First-principles data

compound & symmetry & case & theory & remark & result \\
\hline
gaseous RuBr2 & - & name: ruthenium dibromide & ωB97M-V//ωB97X-D3(BJ) & - & proportion of Ru 4d character in the vertically ionised molecular orbital 100 %; r.m.s. radius of the orbital that loses an electron on vertical ionisation 1.0 Å \\
silanol-terminated alpha-quartz SiO$_2$ (0001) surface, 9.7 OH nm⁻², all geminal & - & etch step (*O)2Si(OH)2 + HF(g) + NH3(g) → (*O)SiF(OH)2 + *OH + NH3(g) (HF breaking the Si-O back bond, with NH3 as the proton's relay), 1.44 nm² surface cell & transition-state theory on HSE06-D3(BJ)//r2SCAN+rVV10 & r2SCAN+rVV10 missed its lab check on barriers; a lower path may exist; the products lie above the transition state & log10 of the first-order rate constant in s⁻¹ for reaction of the adsorbed reactant at 25 °C -15.8; log10 of the first-order rate constant in s⁻¹ for reaction of the adsorbed reactant at 250 °C -4.1; log10 of the first-order rate constant in s⁻¹ for reaction of the adsorbed reactant at 600 °C 2.1 \\
gas-phase reaction WCl5 + SiF(OSiH3)3 → WCl4F + SiCl(OSiH3)3 & - & second reactant: a molecular model of a fluoride; surface modeled: silica & r2SCAN-D4//ωB97X-D3(BJ) & not checked against measurements; strong spin-orbit coupling is left out & reaction enthalpy ΔH$_r$ (298 K) 27.7 kJ/mol \\
the aqueous cleavage of the Si-N bond of Si(OH)3-NH2 (a cluster model of silicon nitride) by water (helped by F⁻) & - & 3 further explicit waters, etchant at 1 mol/L, an alternative to the lowest path found, associative path & r2SCAN-D4/SMD//B3LYP-D4 & this method missed its lab check; ωB97M-V's Si-N barriers are far below those from measured etch rates & overall free-energy barrier ΔG‡ (25 °C, largest climb from the reactants or any earlier minimum) 37.4 kJ/mol \\
amorphous Al2O3 with 7.2 OH per nm² & - & reaction [C5H7O2]* + HfCl4 → Cl* + [C5H7O2]HfCl3* at a full inhibitor layer of acetylacetone (enol) (bound by Hacac + OH* → C5H7O2* + H2O; 3.6 per nm²), 1.11 nm² cell & r2SCAN+rVV10 & an unconfirmed saddle; one patch of a glass that a learned potential made; the slab has a lower form & Bader partial charge on the reacting Al atom in the transition-state structure 2.56 e; Bader partial charge on the reacting O atom in the transition-state structure -1.31 e; Bader partial charge on the reacting Hf atom in the transition-state structure 2.56 e; Bader partial charge on the reacting Cl atom in the transition-state structure -0.72 e \\
a-In–Ga–Zn–O with cation ratio In:Ga:Zn = 4:1:1 & - & O atom (of a hydroxyl; neighbours Zn at 2.04 Å (which has 4 O), In at 2.15 Å (6 O), In at 2.18 Å (6 O); H at 1.023 Å; 1.02 Å from the defect) at interstitial H (charge -1; as a hydroxyl; nearest metals In at 2.4 Å, Zn at 2.6 Å, In at 2.8 Å, In at 2.8 Å and In at 3.1 Å) & r2SCAN ΔSCF & a learned potential made the glass; metals trap two of the electrons, and in HSE06 such forms are almost never as stable as charge +1; includes a lasting rearrangement of the glass; without the cell's charged background, about 0.2 eV higher per unit of positive charge & O 1s binding energy relative to the average for oxygen in the defect-free film 0.59 eV \\
solution-phase equilibrium H$_3$SiO$_4$⁻ + [Al(H$_3$SiO$_4$)(H$_2$O)$_5$]²⁺ ⇌ [Al(H$_3$SiO$_4$)$_2$(H$_2$O)$_4$]⁺ + H$_2$O (solvent: water) & - & ligand, in any protonation state: silicate & ωB97M-V/SMD//B3LYP-D4 with no outer waters & this method missed its lab check; the method's mean absolute error on like measurements is 8.1 log units & base-10 logarithm of the binding constant K at 25 °C 16.9; ΔG° of reaction at 25 °C -96.3 kJ/mol \\
surface reaction NHCHCHNH_ads → NHCHCHN_ads + H_ads on NiAl(110), Al/Ni termination & - & - & RPBE//rev-vdW-DF2 & not checked against measurements & energy of reaction with all species adsorbed separately -0.48 eV \\
reaction between neutral C$_2$H$_7$NO and the [Cu(C$_2$H$_7$NO)(H$_2$O)$_2$]⁺ cation in water that yields [Cu(C$_2$H$_7$NO)$_2$]⁺ and releases 2 H$_2$O & - & ligand, in any protonation state: ethanolamine & ωB97M-V/C-PCM//B3LYP-D4 with no outer waters & the same calculation in ωB97M-V/SMD missed its lab check & base-10 logarithm of the binding constant K at 25 °C 8.8 \\
amorphous In-Ga-Zn oxide (In:Ga:Zn = 2:3:1) & - & In atom (neighbours O at 2.03, 2.07, 2.07 and 2.13 Å; nearest metal Zn at 3.28 Å; 2.29 Å from the defect) at an O vacancy (charge +1; the missing O was bonded to 3 In; nearest metals In at 1.7 Å, In at 2.2 Å, In at 2.3 Å, Ga at 3.1 Å and Zn at 3.4 Å) & DFT-r2SCAN & not checked against measurements; a learned potential made the glass; this method's Ga and In couplings were 30 to 70% too small in two measured radicals; the isotropic part lacks core polarization; this form is never the stable one in HSE06 & a$_{iso}$(¹¹⁵In) 349 MHz; principal value of A(¹¹⁵In) with the smallest magnitude 336 MHz; ¹¹⁵In A-tensor principal value (middle by absolute value) 338 MHz; A$_{max}$(¹¹⁵In) (hyperfine principal value of largest magnitude) 373 MHz \\
amorphous SiOC (9 at.% C, no H, modeled as Si$_{42}$C$_{10}$O$_{64}$) & - & reaction Si-O + H2O → Si-OH + H-O of one molecule with one Si-O bond, for one representative 1.63 Å Si–O bond, attacked Si coordinated by 4 O, leaving O by 2 Si, Si–O–Si angle 134° & r2SCAN+rVV10 & the glass is a bond-switching model & change in zero-point energy on forming the prereaction complex from the gas-phase molecule and the empty glass 0.12 eV \\
clean AlAs(110) & - & band of the bend of AsH bonded to Al and C (mixed with the skeletal bend at C bonded to As and three C; the lower in wavenumber of 2 such; one mode per cell) at the reacting site after the step AsH2C(CH3)3(g) → AsHC(CH3)3* + H* (at two bonded surface atoms (bare Al and bare As)), cell area 1.4 nm² & rev-vdW-DF2 & not checked against measurements; the product may have lower forms & out-of-plane IR intensity per cell 0.8 km/mol \\
CH3C(C)CH3 adsorbed on Mo/N-terminated β-Mo2N(001) & - & - & rev-vdW-DF2 & this method missed its lab check & E$_f$ (vs. CH$_4$(g), H$_2$(g)) 2.28 eV \\
the gas-phase dissociation FeCl(CO)3 → FeCl(CO)2 + CO & - & - & B2GP-PLYP-D3(BJ)//ωB97X-D3(BJ) & not checked against measurements; a ground state's spin is unsure; spin-contaminated & bond dissociation energy at 0 K 1.45 eV \\
gas-phase reaction HfCl4 + HOSiH2OSiH2OH → Hf(OSiH2OSiH2OH)Cl3 + HCl & - & second reactant: a molecular model of a pair of neighbouring silanols; surface modeled: silica & ωB97X-D3(BJ) & the new group bends back onto the metal, which a surface may not allow & 298 K reaction entropy at 1 bar -36.5 J/(mol K); change in zero-point energy on reaction -7.9 kJ/mol \\
h-BN & P63/mmc & Be on B's site, in the growth that favours it most, with chemical potentials relative to the elements of -1.41 eV for Be and -1.77 eV for B & r2SCAN+rVV10 with HSE06 band edges & not checked against measurements & energy of formation for net charge -1 with the electron chemical potential at the VBM 4.25 eV; formation energy (E$_F$ = E$_g$/2) 1.50 eV \\
BH3 adsorbed on bare TiN(100) & - & coverage 0.86 per nm², intact & RPBE & - & shortest B(adsorbate)-N(surface) bond length 1.56 Å \\
β-Si$_3$N$_4$(10$\bar{1}$0) (clean surface) & - & etch step HCl(g) → Cl (on 1 Si) + H (on 1 N) (HCl splitting its H-Cl bond, starting over Si and N), 1.32 nm² surface cell & r2SCAN+rVV10 & - & outward dipole moment of the cell with the products adsorbed, relative to the unreacted surface 0.03 e Å \\
Mo on Hf's site in amorphous Hf41Si11N48 & - & mean over sites & DFT-r2SCAN & not checked against measurements; a learned potential made the glass & ΔE$_{sub}$, reference: bulk Mo, bulk Hf 2.88 eV \\
Si(100)-p(2×2) (clean, buckled dimers) & - & In atom (bonded to 3 C, and to Si of the surface) of intact adsorbed InMe3, surface coverage 0.85 nm⁻² & r2SCAN+rVV10 & at best metastable, as a reacted form is lower & In-C bond length (min) 2.18 Å; longest In-C bond distance 2.21 Å; distance from adsorbate In to the bonded surface Si atom 2.83 Å; perpendicular height above the outermost heavy atom of the adsorbate-free substrate 2.3 Å \\
4H-SiC & - & nitrogen dopant on a carbon site (NC), polytype 4H, site C_h, q = +1, N$_{def}$ = 1E20 cm^-3, carrier scattering excluded & r2SCAN + T-matrix and Boltzmann transport & this method missed its lab check on dopants that give free carriers & ⟨τ$_{ph}$-def⁻¹⟩ at 2 THz (mass difference only) 0.00035 ns⁻¹; ⟨τ$_{ph}$-def⁻¹⟩ at 3 THz (mass difference only) 0.0018 ns⁻¹; ⟨τ$_{ph}$-def⁻¹⟩ at 4 THz (mass difference only) 0.0058 ns⁻¹; ⟨τ$_{ph}$-def⁻¹⟩ at 6 THz (mass difference only) 0.031 ns⁻¹; ⟨τ$_{ph}$-def⁻¹⟩ at 8 THz (mass difference only) 0.16 ns⁻¹; ⟨τ$_{ph}$-def⁻¹⟩ at 12 THz (mass difference only) 0.20 ns⁻¹ \\
amorphous In-Zn oxide (In:Zn = 1:2) & - & O atom (bonded to 4 Zn at 1.90 to 2.00 Å), defect-free, quenched sample 1 & DFT-r2SCAN & such values missed their lab check; a learned potential made the glass & NQCC C_Q for ¹⁷O -1.78 MHz; asymmetry η$_Q$ of the quadrupole coupling tensor 0.53 \\
gaseous Ir(OH)3 & - & name: trihydroxoiridium & binary-encounter-Bethe (BEB) theory on Hartree-Fock orbitals with an ωB97M-V threshold & not checked against measurements; Hartree-Fock's electronic state may differ from DFT's & Maxwell-averaged electron ionisation rate coefficient ⟨σv⟩ at T$_e$ = 2 eV 2.6e-16 m³/s; Maxwell-averaged electron ionisation rate coefficient ⟨σv⟩ at T$_e$ = 3 eV 1.9e-15 m³/s; Maxwell-averaged electron ionisation rate coefficient ⟨σv⟩ at T$_e$ = 5 eV 1.2e-14 m³/s; Maxwell-averaged electron ionisation rate coefficient ⟨σv⟩ at T$_e$ = 10 eV 6.5e-14 m³/s \\
an isolated pair of neutral K and Pd atoms & - & lowest electronic state found, relative to the separate atoms & scalar-relativistic LDA & not checked against measurements & pair potential V(r) at r = 2 Å -1.124 eV; pair potential V(r) at r = 2.2 Å -1.691 eV \\